Simulation summary

According to PW91, SiC in P3m1 has a computed largest energy gap near the Fermi level of 1.778 eV and a computed E_LUMO − E_HOMO of 1.778 eV. Measurements on SiC (hexagonal, P63mc) find a band gap of 3.26 eV. At the revPBE level, a neutral Al vacancy (6-fold site) in Ga2Al2GeO8 in Cm (26-atom cell, from the pure elements) (remark: doubtful: it includes the strain energy of another functional's geometry) shows a defect formation enthalpy ΔH_f of 11.94 eV. According to GGA-PBE, a sheet of ScIn2Al3S3Te6 has a mean nearest-neighbor separation of 2.705 Å, a thickness t measured between outermost atomic centres of 6.767 Å, a unit-cell edge length a of 6.742 Å, a mean In–neighbor distance (6 nearest neighbors) of 2.987 Å and a mean Sc–neighbor distance (6 nearest neighbors) of 2.900 Å. At the PBE+D3(BJ) level, ordered Hf0.75Zr0.25S1.25Se0.75 in Pm shows a computed largest energy gap near the Fermi level of 0.448 eV and a computed E_LUMO − E_HOMO of 0.448 eV. According to HSE06@PBE, SrCdAs2O7 in P-1 has a computed energy band gap of 4.31 eV. At the LDA level, Pb substituting for Sn (next to 4 Au and 2 Cu) in AuCuSnBi in Pmm2 (25% Pb) shows a DOS near E_F (about ±0.4 eV) of 0.407 states/eV per atom. At the GGA-PBE level, the (11-20) WC-type NbN surface (4.4 Å thick film) shows a DOS near E_F (about ±0.2 eV) of 0.899 states/eV per atom. According to GGA-PBEsol, Ge2Si5C in Pmm2 has a DOS near E_F (about ±0.4 eV) of 0.067 states/eV per atom. At the AM05 level, the (001) surface of B20 MnSi in P213 (4.5 Å film) shows a DOS near E_F (about ±0.2 eV) of 0.651 states/eV per atom, a spin polarization near the Fermi level of -28.91 % and a maximum site-projected spin moment of 2.877 Bohr magnetons. At the LDA level, YSc2AlN4 in I-4m2 (remark: doubtful: the gap is so narrow that the bands may be inverted) shows a harmonic average of the effective mass of holes over crystal directions of 0.297 m_0. According to GGA-PBE, In2Te2S in Cm has a DOS near E_F (about ±0.4 eV) of 0.131 states/eV per atom and a mixing energy relative to In2Te3 and In2S3 in the Imm2 structure of 26.63 meV/atom. According to rev-vdW-DF2, an ultrathin sheet of FeAlO2Cl2 in Pmm2 (2 layers thick) (remark: not the ground state) has a computed energy band gap of 0.00 eV. According to GGA-PBEsol, Fe substituting for Co (site 1 of 2) in La2Co3 in Cmce (16.7% Fe) has a DOS near E_F (about ±0.4 eV) of 1.089 states/eV per atom, a spin polarization near the Fermi level of -30.59 %, a total spin magnetic moment of the cell of 4.28 Bohr magnetons and a maximum site-projected spin moment of 1.760 Bohr magnetons. According to revPBE, the (110) CsCl-type SiRu surface (6.2 Å thick film) has a DOS near E_F (about ±0.2 eV) of 0.512 states/eV per atom. According to LDA, the (11-20) surface of AlCu2InO4 in P-3m1 (7.8 Å film) has an ionization potential (IP) of 4.98 eV. At the HSE06@PBE level, MgZn5O6 in Cm shows a computed largest energy gap near the Fermi level of 2.834 eV and a computed E_LUMO − E_HOMO of 2.834 eV. According to GGA-PBEsol, Rh3Si2 in P-3m1 has a cell volume per atom of 13.7 Å^3/atom. At the GGA-PBEsol level, Ga8GeAs7 in P-4m2 (dopants on mutually distant sites) shows a shortest Ge–Ge distance of 5.688 Å. At the GGA-PBEsol level, the (010) Al2GaP2As surface in Imm2 (11.7 Å thick film) shows an ionization potential (IP) of 5.31 eV. At the GGA-PBEsol level, the (010) MnWSi2 surface in Amm2 (7.5 Å thick film) (remark: doubtful) shows a surface energy γ of 2.86 J m⁻². According to GGA-PBE, the (100) MnP-type NiGe surface (7.9 Å thick film) has a computed energy band gap of 0.00 eV. At the GGA-PBE level, TiMoC in P3m1 shows a unit-cell edge length a of 3.012 Å, a lattice constant c of 4.819 Å, a crystal density of 6.832 g/cm^3, a mean nearest-neighbor separation of 2.117 Å and a minimum nearest-neighbour distance of 2.114 Å. At the HSE06@PBE level, the (11-20) ordered In0.5Al0.5N surface in R3m (6.6 Å thick film) shows a CBM depth below vacuum of 4.06 eV. According to PW91, the (001) surface of rock-salt PbTe in Fm-3m (9.7 Å film) (remark: doubtful: it includes the strain energy of another functional's geometry) has a surface energy γ of 0.25 J m⁻². According to GGA-PBEsol, an ultrathin sheet of W2MoTe2S2Se2 (remark: doubtful) has a harmonic average of the effective mass of holes over crystal directions of 0.509 m_0. According to GGA-PBE, cubic BaNbO3 has a unit-cell edge length a of 4.121 Å, a crystal density of 6.602 g/cm^3, a mean nearest-neighbor separation of 2.231 Å and a mean Nb–neighbor distance (6 nearest neighbors) of 2.060 Å. Measurements on BaNbO3 (Pm-3m) find a = 4.085 Å (perovskite, first of two samples, powder diffraction). According to GGA-PBEsol, a neutral La interstitial in KLaO2 in R-3m (28-atom cell) has a largest atomic shift in the host crystal of 0.988 Å. According to LDA, the neutral Pt vacancy (next to 2 S and 4 Se) in a sheet of Pt3SSe5 (vs. pure elements, 27 atoms/cell) has a defect formation enthalpy ΔH_f of 3.05 eV. At the GGA-PBE level, the (11-20) ordered Cd0.5Zn0.5 surface in P-6m2 (7.3 Å thick film) shows a surface energy γ of 0.43 J m⁻². According to RPBE+D3, Ge2SiP3 in Cm has a harmonic average of the effective mass of holes over crystal directions of 0.270 m_0. According to GGA-PBE, Zr4CAs4 in I4/mmm (remark: doubtful: it includes the strain energy of another functional's geometry) has a formation energy of -0.40 eV atom⁻¹. According to LDA, neutral N at an interstitial site in Ta2NbAl9 in C2/m (36-atom supercell) has a largest atomic shift in the host crystal of 0.131 Å.